Computed values

When La2W2O9 (P-1) is calculated with r2SCAN+rVV10, the theoretical band gap is 3.43 eV. We ran an optimally tuned hybrid with spin-orbit coupling on Cs₃AcF₆ (P2₁/c) and found that its theoretical band gap is 10.05 eV.